Computed values

r2SCAN predicts that OsTc (P-6m2) has a N_4d(E_F) of Tc in states/(eV·Tc atom) of 0.73 and a N_5d(E_F) of Os in states/(eV·Os atom) of 0.52.